Simulation summary

At the r2SCAN+rVV10 and r2SCAN level, BiCuP2Se6 in R-3 shows an electron Frohlich coupling of 0.525, an electron polaron binding of 9.4 meV, an electron polaron mass of 0.23 m_e, a hole Frohlich coupling of 1.21, a hole polaron binding of 22 meV and a hole polaron mass of 1.3 m_e.